{"compound": "chromium sesquioxide", "space_group": "#167", "system": "+0.5% biaxial strain in the (0001) plane", "method": "LAK", "net moment [μB per atom]": 0.0}